DFT results

Crystal, Case, Method, Remark, Result
bare Pt(111), "ordered monolayer of the thiol C11H24OS (R-SH → RS* + ½ H2, R = 11-hydroxyundecyl), 5 molecules per nm², 1 per cell", rev-vdW-DF2, not checked against measurements, "average reaction energy per adsorbate (uncoated surface and gas as reference, negative = favourable) -2.35 eV; energy change per unit area on reaction of the gas with the uncoated surface (negative if energy is released) -11.7 eV/nm²; WF of the uncoated surface 5.98 eV"
clean GaN(10-10) surface, "ordered monolayer of the phosphonic acid C10H6F17O3P (R-PO(OH)2 → RPO3H* + H*, R = 1H,1H,2H,2H-perfluorodecyl, H* on a surface anion), 3.04 molecules per nm², 1 per cell", BEEF-vdW on rev-vdW-DF2 geometries, "not checked against measurements; protons moved, so the layer isn't quite the equation's product", "average reaction energy per adsorbate (uncoated surface and gas as reference, negative = favourable) -5.73 eV"
clean rutile TiO2(110) slab, "ordered monolayer of the sulfonic acid C4H10O3S (R-SO3H → RSO3* + H*, R = butyl, H* on a surface anion), 2.61 molecules per nm², 1 per cell", r2SCAN+rVV10 on rev-vdW-DF2 geometries, not checked against measurements; sensitive to the slab's thickness, "average reaction energy per adsorbate (uncoated surface and gas as reference, negative = favourable) -2.78 eV"
clean Al(111), "ordered monolayer of the sulfonic acid C10H5F17O3S (R-SO3H → RSO3* + ½ H2, R = 1H,1H,2H,2H-perfluorodecyl), 2.9 molecules per nm², 1 per cell", optB88-vdW on rev-vdW-DF2 geometries, not checked against measurements; a thicker slab binds a little more weakly, "average reaction energy per adsorbate (uncoated surface and gas as reference, negative = favourable) -3.32 eV"